Computed values

* the gas-phase reaction RuCp2 + Si(OH)(OSiH3)3 → RuCp(OH) + Si(OSiH3)3(cyclo[CHCHCHCHCH]), second reactant: a molecular model of a lone silanol; surface modeled: silica: ωB97X-D3(BJ) Ru-O distance (new bond in the first product) 1.87 Å, Ru-O Mayer bond order (new bond in the first product) 0.85, Hirshfeld charge on the Ru in the first product 0.35 e, Si-C distance (new bond in the second product) 1.87 Å, Si-C Mayer bond order (new bond in the second product) 0.98, Hirshfeld charge on the Si at the reaction site in the second product 0.56 e